* tetragonal scheelite BVO (I4_1/a): hybrid DFT (HSE06) theoretical min. direct gap 3.33 eV, theoretical fundamental gap including spin–orbit effects 3.05 eV
* antifluorite potassium selenide: r²SCAN+rVV10 theoretical min. direct gap 2.64 eV
* CaTe (P63/mmc): DFT (PBE) theoretical min. direct gap 1.95 eV
* BiCaNa (F-43m): hybrid DFT (HSE06) theoretical min. direct gap 1.62 eV